Calculated properties

GaAl4N5 in I4/m, +0.5% uniaxial strain along [001] by r²SCAN -> volume per atom 8.5 A^3/atom
TiPdPtGa in F-43m by PBEsol -> lowest optical phonon frequency at Γ (imaginary shown as negative) 52.99 1/cm
CaPtMnSi2 in I-4m2 by PBEsol+DMFT -> largest lasting magnetic moment of any d shell in the paramagnetic regime 2.555 μ_B, maximum equal-time d-shell moment 2.978 μ_B
InAl3Sb4 in I-42m, -1% biaxial strain in the (100) plane by r²SCAN -> lowest optical phonon frequency at Γ (imaginary shown as negative) 58.75 1/cm, average electronic part of the relative permittivity 11.02, orientationally averaged refractive index in the long-wavelength limit 3.320
WMoS3Se in P3m1, +3.6% uniaxial strain along [0001], other dimensions held by rev-vdW-DF2 -> lowest optical phonon frequency at Γ (imaginary shown as negative) 20.81 1/cm
TiGe in P63/mmc by HISS -> calculated band gap 0.00 eV
LaCoGe in P4/nmm by BEEF-vdW -> calculated band gap 0.00 eV
SrPd2Al3 in P6/mmm by r²SCAN -> lowest optical phonon frequency at Γ (imaginary shown as negative) 98.49 1/cm